Crystal  System  Method  Remark  Result
antiparallel bilayer of GaSe-type AlSe on ZrS2 midway between AbC AccA and AbC BaaB stacking  site letters run upward, cations lowercase and anions uppercase, layers constrained to equal in-plane lattice constants  optB86b-vdW  not checked against measurements  electrostatic potential offset between vacuum plateaus (top minus bottom) 89.8 mV
bilayer of GaSe-type GaInS2 (S-In-Ga-S from the bottom) on HfSe2 midway between AbC AccA and AbC BaaB stacking  site letters run upward, cations lowercase and anions uppercase, layers constrained to equal in-plane lattice constants  HSE06-D3(BJ) on r2SCAN+rVV10 geometries  not checked against measurements  electrostatic potential offset between vacuum plateaus (top minus bottom) 382.8 mV
a bilayer of PtSSe (S-Pt-Se from the bottom) on SnS2 midway between AbC AbC and AbC BcA stacking  sites lettered from the bottom, anions in capitals, strained to a common lattice  HSE06-D3(BJ) on r2SCAN+rVV10 geometries  not checked against measurements  electrostatic potential offset between vacuum plateaus (top minus bottom) 688.7 mV
an antiparallel bilayer of CdCl2 on GaSe in AbbA BaC stacking  sites lettered from the bottom, anions in capitals, strained to a common lattice  optB86b-vdW  not checked against measurements  electrostatic potential offset between vacuum plateaus (top minus bottom) 33.5 mV; wavenumber of the rigid-layer shear mode 14.2 cm⁻¹; rigid-layer breathing mode frequency 28.9 cm⁻¹
bilayer of GaSe-type Ga2SSe (S-Ga-Ga-Se from the bottom) on ZrS2 in AbC AbbA stacking  site letters run upward, cations lowercase and anions uppercase, layers constrained to equal in-plane lattice constants  HSE06-D3(BJ) on r2SCAN+rVV10 geometries  not checked against measurements  electrostatic potential offset between vacuum plateaus (top minus bottom) 217.3 mV
bilayer with PtSe2 below and ZrSSe above, AbC CaB stacking, ZrSSe layered S-Zr-Se from the bottom  site letters run upward, cations lowercase and anions uppercase, layers constrained to equal in-plane lattice constants  HSE06-D3(BJ) on r2SCAN+rVV10 geometries  not checked against measurements  electrostatic potential offset between vacuum plateaus (top minus bottom) -117.8 mV
bilayer of HfSSe (Se-Hf-S from the bottom) on GaSe midway between AbbA BcA and AbbA CaB stacking  site letters run upward, cations lowercase and anions uppercase, layers constrained to equal in-plane lattice constants  optB86b-vdW  not checked against measurements  electrostatic potential offset between vacuum plateaus (top minus bottom) -3.7 mV